r2SCAN on HSE06 geometries run on monoclinic hafnia (P2_1/c), nearest-neighbor H_{i}–Ba_{Hf} pair, charge 0, spin 1/2, about C1 symmetry, nucleus: Hf with 7 O at 2.00 to 2.77 Å, 2.77 Å from the atom with the most spin (remark: this charge is never the stable one; the isotropic part lacks core polarization) finished: isotropic component of the ¹⁷⁷Hf hyperfine tensor = -14.1 MHz, ¹⁷⁷Hf dipolar HFC A_dip (A∥ = A_iso + 2A_dip) = 0.29 MHz